{"formula": "beta-Si3N4", "sg": "P63/m", "case": "Ti-Si pair (Ti_Si–Si_N), charge +2, spin 3/2, on the N site with 3 Si at a mean 1.74 Å, about Cs symmetry, nucleus: Si with 4 N at 1.73 to 1.74 Å, 4.85 Å from the atom with the most spin, mean of 2 alike", "xc": "r²SCAN on HSE06 geometries", "remark": "the ground state is unsure", "Voronoi atomic spin population ρ [electrons]": 0.008}
{"formula": "interstitial H in amorphous In-Hf-Zn-O with an In:Hf:Zn atomic ratio of 3:1:2", "case": "Fermi level at the conduction band edge, relative to ½H2", "xc": "HSE06 (relaxed in HSE06)", "remark": "a learned potential made the glass; not checked against measurements; some of its traps are shallow in r2SCAN, and may ionise in a larger cell", "std. dev. of formation energy over sites, q = -1 [eV]": 0.36}
{"formula": "amorphous Hf2Si2O5N2", "case": "one N2 molecule, at one cell's lowest site, centred 2.4 Å from the nearest atom of the undisturbed glass, closest contact N to Hf 2.51 Å, at rest", "xc": "r²SCAN+rVV10", "remark": "a learned potential made the glass", "QTAIM charge of the molecule [e]": -0.05, "bond distance within the molecule [Å]": 1.113, "max. glass-atom displacement [Å]": 0.27, "energy cost of deforming the glass [eV]": 0.26}
{"formula": "Si2H6* → 2 SiH3* over Br-covered, Si-terminated Mo3Si(110) at an Br density of 7.4 nm⁻²", "case": "A = 1.35 nm²", "xc": "RPBE//rev-vdW-DF2", "remark": "the saddle has no imaginary mode on a rigid slab; the layer rearranges into a higher form than its reference, and a lower one may exist; the saddle is mainly another motion than the bond's breaking; the reactant is unbound in this method, so this means little", "barrier height from the adsorbed reactant to the transition state [eV]": 4.58}
{"formula": "gaseous VO(OEt)2", "case": "name: diethoxooxovanadium", "xc": "ωB97M-V//ωB97X-D3(BJ)", "remark": "not checked against measurements", "adiabatic ionization energy [eV]": 8.11}
{"formula": "GeSe with an amorphous structure", "case": "reaction Ge-Se + H2 → Ge-H + H-Se of one molecule with one Ge-Se bond, one site picked for a low-lying product, d(Ge–Se) = 2.4 Å, ∠Ge–Se–Ge = 94°, attacked Ge bound to 4 Se, leaving Se to 2 Ge", "xc": "PBE0-D3(BJ) on r²SCAN+rVV10 geometries", "remark": "not checked against measurements; a learned potential made the glass", "reactant complex energy with respect to the isolated molecule and the empty glass [eV]": 0.09}
{"formula": "tetragonal VAl3", "sg": "I4/mmm", "case": "D0₂₂, (001)[010] shear, other stress components relaxed", "xc": "DFT (r2SCAN)", "remark": "past the first instability in r2SCAN", "volumetric strain at a shear strain of 24.5% [%]": 5.0, "volumetric strain at a shear strain of 26.8% [%]": 5.6, "volumetric strain at a shear strain of 28% [%]": 6.0, "volumetric strain at a shear strain of 29.8% [%]": 6.4}
{"formula": "cubic RuSi", "sg": "Pm-3m", "case": "diffusion of interstitial Zn", "xc": "DFT (r2SCAN)", "remark": "not checked against measurements", "migration energy for three-dimensional diffusion [eV]": 0.94, "highest saddle-point energy along the Zn diffusion path relative to bulk Zn [eV]": 7.52}